DFT results

Q: What does DFT-PBEsol give for β-tin Si?
A: The a-axis length is 4.766 Å, the c is 2.648 Å, the theoretical density is 3.101 g/cm^3, the average nearest-neighbour interatomic distance is 2.473 Å and the minimum nearest-neighbour distance is 2.473 Å.
In the lab, Si (cubic, Fd-3m) shows a density of 2.328 g/cm³ (300 K).